Formula	Functional	Remark	Result
asymmetric 75° grain boundary (1 -4 2)/(-1 0 6) in L10 TiAl	RPBE	not checked against measurements; sensitive to the k-points	grain boundary energy 1.16 J m⁻²
the Σ9 (221)[1-10] symmetric tilt grain boundary in fcc Cu	r²SCAN	this method missed its lab check	grain boundary energy 0.876 J m⁻²; areal excess volume 0.25 Å
Σ9 (111)/(-1-15)[1-10] asymmetric tilt grain boundary in rock-salt TaC	GGA-PBEsol	not checked against measurements	grain boundary energy 2.082 J m⁻²
symmetric Σ33 (441) [1-10] tilt boundary in bcc tantalum	RPBE	the same calculation in r2SCAN missed its lab check; may depend on the cell's size	grain boundary energy 1.207 J m⁻²
the (11-21)[1-100] symmetric tilt grain boundary in hcp Hf	r²SCAN	this method missed its lab check	grain boundary energy 0.418 J m⁻²; areal excess volume -0.04 Å
Σ27 (115)[1-10] symmetric tilt grain boundary in diamond-cubic C	RPA	not checked against measurements; a coarse k-mesh; a lower structure may exist	grain boundary energy 2.812 J m⁻²
the Σ3 (331)/(5 5 11)[1-10] asymmetric tilt grain boundary in fcc Rh	r²SCAN	this method missed its lab check	grain boundary energy 0.673 J m⁻²; areal excess volume 0.16 Å
(21-34) boundary between twin-related grains of WC in the WC crystal structure	GGA-PBEsol	not checked against measurements	grain boundary energy 4.131 J m⁻²